With HSE06, we obtain for Ir3Pt2Ni [P-1] a density of states within about 0.4 eV of the Fermi level of 0.827 states/eV per atom. With HSE06, we obtain for TiPdGe [P-62m] a density of states within about 0.4 eV of the Fermi level of 0.348 states/eV per atom.